Simulation summary

With DFT-LDA, we obtain for a substitutional Au impurity at the Pd site (AuPd) in Y3IrPd2Al3 [P31m, trigonal] (1-in-6 replacement) (remark: doubtful: it includes the strain energy of another functional's geometry) a substitution energy E_sub of 0.12 eV.
With HISS, we obtain for a (010) slab of MgCoAs [Pnma, orthorhombic] (slab thickness = 7.9 Å) (remark: doubtful) an electron affinity (EA) of 4.23 eV.
With r2SCAN meta-GGA, we obtain for a neutral Al vacancy (site 1 of 2) in GaAl5P6 [P31m] (36-atom cell) an average outward displacement of the defect's nearest neighbors of -0.003 Å and a maximum host-atom displacement of 0.079 Å.
Calculations on a substitutional Sn impurity at the Ta site (SnTa) in M'-type yttrium tantalate (1-in-4 replacement) with r2SCAN+D3(BJ)-ATM (remark: doubtful: it includes the strain energy of another functional's geometry) yield a substitution energy E_sub of 7.23 eV.
With r2SCAN+SOC, we obtain for a substitutional Pb impurity at the Ti site (PbTi) in ZrTiTa2N4 [Pmm2, orthorhombic] (1-in-4 replacement) a substitution energy E_sub of 7.48 eV.
With r2SCAN meta-GGA, we obtain for TiAuAl2 [P4/mmm, tetragonal] a mean atomic volume of 15.7 Å^3/atom.
Calculations on WMo3S2Se6 [P-6m2, hexagonal] with rev-vdW-DF2 yield a lattice parameter a of 3.269 Å and a lattice constant c of 25.75 Å.
Calculations on a (110) slab of Fe3Pd5 [P4/mmm, tetragonal] (slab thickness = 9.6 Å) with r2SCAN meta-GGA yield a magnetization M of 1.43 μB per atom.
Calculations on a (100) slab of CuAl11 [C2/m, monoclinic] (slab thickness = 7.2 Å) with SevenNet-l3i5 (machine-learned potential) yield a specific surface energy of 0.62 J/m2.
With DFT (PBEsol), we obtain for Cl substituting for S in Sc2InS [R-3m] (1 in 7) a DOS within ~0.4 eV of EF of 0.487 states/eV per atom.
Calculations on a (10-10) slab of MgNi [P6_3/mmc, hexagonal] (slab thickness = 4.3 Å) with PBEsol+DMFT yield a largest local d moment surviving at long times in the paramagnet of 0.180 μ_B, a largest instantaneous d-electron local moment of 0.890 μ_B and a m*/m_band of 1.520.
With MS-PBEl, we obtain for a film, in (110) orientation, of BaZn (about 11 Å thick, with zirconium in place of the outermost barium) a computed electronic band gap of 0.00 eV.
Calculations on ordered Ga0.6Al0.4P [C2, monoclinic] with r2SCAN meta-GGA yield a lattice parameter a of 12.21 Å, a b-axis length of 5.463 Å and a lattice constant c of 8.637 Å.
Calculations on a neutral Y vacancy (14-fold site) in Y4Rh3Au [P4/mmm] (32-atom cell) with mTASK yield a DOS within ~0.4 eV of EF of 0.495 states/eV per atom.
Calculations on a substitutional Na impurity at the Cu site (NaCu) (site 2 of 2) in kesterite Cu2ZnGeTe4 (1-in-8 replacement) with vdW-DF2 (remark: doubtful: it includes the strain energy of another functional's geometry) yield a substitution energy E_sub of -1.16 eV.
Calculations on a (11-20) slab of Na2ThF6 [P-31m, trigonal] (slab thickness = 8.4 Å) with r2SCAN+D3(BJ)-ATM+SOC yield an electron affinity (EA) of 1.58 eV.